Q: What does r2SCAN-L give for spinel ZnGa₂O₄ (element: Ga)?
A: The mean shielding of ⁷¹Ga is 1667 ppm and the spread of ⁷¹Ga's shielding between its sites is 0 ppm.